We ran DFT (PBE) on neutral antisite Pt on the Ru sublattice (Pt_Ru) in orthorhombic RuPt2 (Immm) (cell size N_atoms = 27) and found that its DOS within ~0.4 eV of EF is 1.442 states/eV per atom.

When a neutral Mn vacancy (V_Mn) in LiNbO3-type TiMnO3 (cell size N_atoms = 40) is calculated with LAK, the theoretical widest gap in the density of states around EF is 0.610 eV and the theoretical energy separation between the highest filled and lowest empty states is 0.274 eV.

When a 2D form of rhombohedral graphite (carbon) (N = 5 layers) is calculated with rev-vdW-DF2, the mean nearest-neighbour distance is 1.423 angstrom, the thickness between the outermost atoms is 13.29 angstrom and the mean spacing of neighbouring layers is 3.323 angstrom.

When monoclinic K2Zn2O3 (P2_1/c) is calculated with DFT (PBEsol), the enthalpy of formation is -1.43 eV atom⁻¹.

We ran DFT (PBE) on the (111) facet of cubic FeIr3 (Pm-3m) (8.7-Å-thick slab) (remark: doubtful) and found that its DOS within ~0.2 eV of EF is 1.315 states/eV per atom.

When orthorhombic HfTi2Ta3N6 (Pmm2) is calculated with PET-OMAD-S (machine-learned potential), the highest Γ-point phonon frequency of the simulation cell is 624.3 cm^-1.

We ran DFT-LDA on the (10-10) facet of 2H-aluminum phosphide (16.6-Å-thick slab) and found that its mean nearest-neighbour distance is 2.328 angstrom, its distance between the top and bottom atomic planes of the slab is 14.81 angstrom and its minimum interatomic distance is 2.244 angstrom.

When a neutral Mg vacancy (V_Mg) (next to 1 S and 3 Se) in rhombohedral Mg2SSe (R3m) (cell size N_atoms = 32) is calculated with WC, the total spin moment ms of the cell is 2 μ_B and the maximum local spin moment is 0.581 μ_B.

We ran DFT (PBE) on a P-on-O substitution (P_O) (next to 2 Mg and 4 Zn) in cubic MgZn3O4 (Pm-3m) (1 of 16 replaced) (remark: doubtful: the moment doesn't fit the electron count, so bands are partly filled on this k-mesh) and found that its total spin moment ms of the cell is 0.849 μ_B and its maximum local spin moment is 0.270 μ_B.

We ran HSE06@PBE on a 2D form of monoclinic In3Se2S (Cm) (layer number N = 1) and found that its theoretical band-gap energy is 2.39 eV.

We ran MACE-MPA-0 (machine-learned potential) on trigonal Al5GaN6 (P31m) and found that its frequency of the lowest Γ-point optical mode (negative values denote imaginary frequencies) is 191.1 cm^-1.

We ran PET-OMat-S (machine-learned potential) on a Lu-on-Ba substitution (Lu_Ba) in tetragonal Ba2ZrSnO6 (P4/mmm) (1 of 6 replaced) and found that its substitution energy E_sub is 0.27 eV.

When a neutral N vacancy (V_N) in wurtzite indium nitride (P6_3mc) (cell size N_atoms = 36) is calculated with DFT (PBEsol), the average nearest-neighbor outward relaxation at the defect site is -0.052 angstrom and the largest displacement magnitude among host-lattice atoms is 0.064 angstrom.

We ran MACE-MPA-0 (machine-learned potential) on rhombohedral MgZnSiGeO6 (R3) and found that its enthalpy of formation is -2.28 eV atom⁻¹.

When a neutral Si vacancy (site 2 of 2) in Sn2Si3Ge5 (C2) (30-atom cell) is calculated with DFT (PBE), the theoretical energy separation between the highest filled and lowest empty states is 0.000 eV.

When the (11-20) surface of HgZnS2 (P3m1) (7.9 Å film) is calculated with DFT (PBEsol), the electron affinity χ is 4.38 eV.

We ran DFT (PBE) on the (010) facet of monoclinic Li2GaAlO4 (C2/m) (7.2-Å-thick slab) and found that its electron affinity χ is 3.27 eV.

When the (010) surface of MgSiP2 (Pna21) (8.1 Å film) is calculated with DFT (PBE), the mean nearest-neighbour distance is 2.286 angstrom, the distance between the top and bottom atomic planes of the slab is 6.912 angstrom and the minimum interatomic distance is 2.133 angstrom.

We ran PBE+D3(BJ) on the (010) facet of orthorhombic zinc silicon nitride (Pna2_1) (6.3-Å-thick slab) and found that its electron affinity χ is 3.56 eV.

When a 2D form of monoclinic HfTiS4 (P2/m) (layer number N = 1) is calculated with PBE+D3(BJ) (remark: doubtful), the electron effective mass m* is 0.48 m_0.

We ran optB86b-vdW on a 2D form of 1T-titanium diselenide (N = 2 layers) and found that its work function Φ is 5.50 eV.

When the (010) facet of monoclinic In3AlP4 (Cm) (4.1-Å-thick slab) is calculated with SevenNet-l3i5 (machine-learned potential), the surface formation energy is 0.53 J/m^2.

We ran PET-OMAD-S (machine-learned potential) on rhombohedral sodium yttrium sulfide (R-3m) and found that its enthalpy of formation is -1.90 eV atom⁻¹.

Experimentally, GaAs (F-43m) has a formation enthalpy of -71 kJ/mol (298 K). We ran PBE+D3(BJ) on zinc-blende gallium arsenide (F-43m) (remark: doubtful: it includes the strain energy of another functional's geometry) and found that its enthalpy of formation is -0.31 eV atom⁻¹.

When the (110) facet of zinc-blende cadmium oxide (10.8-Å-thick slab) is calculated with r2SCAN meta-GGA, the electron affinity χ is 5.25 eV.

In the lab, undoped ZnO (P63mc) shows a band gap of 3.44 eV (0 K). When a neutral Cu interstitial in wurtzite ZnO (P63mc) (36-atom cell) is calculated with PBE+D3(BJ), the theoretical widest gap in the density of states around EF is 0.679 eV and the theoretical energy separation between the highest filled and lowest empty states is 0.000 eV.

We ran mBJ on monoclinic Cd5STe4 (Cm) and found that its theoretical widest gap in the density of states around EF is 1.393 eV and its theoretical energy separation between the highest filled and lowest empty states is 1.393 eV.

We ran DFT (PBE) on the (010) facet of orthorhombic HfTi3N2 (Amm2) (3.5-Å-thick slab) and found that its work function Φ is 3.75 eV.

We ran HSE06@PBE on a sheet of WSSe (R3m) (1 layer) (remark: doubtful) and found that its electron affinity χ is 2.92 eV.

When Cs2SnI6 (Fm-3m) is calculated with DFT-LDA, the enthalpy of formation is -1.57 eV atom⁻¹.

When the (10-10) facet of trigonal IrPd3 (P-3m1) (7.0-Å-thick slab) is calculated with DFT (PBEsol) (remark: doubtful: it includes the strain energy of another functional's geometry), the surface formation energy is 1.94 J/m^2.

We ran DFT (PBE) on the (0001) facet of hexagonal NaMo3Se3 (P6_3/m) (9.0-Å-thick slab) and found that its electron affinity χ is 4.42 eV.